Calculated properties

ZrVS₄, 2D sheet
functional: DFT-PBEsol
magnetization M: 0.16 μB per atom

KLuFe₆O₈ (No. 148)
functional: DFT-r2SCAN
magnetization M: 0.00 μB per atom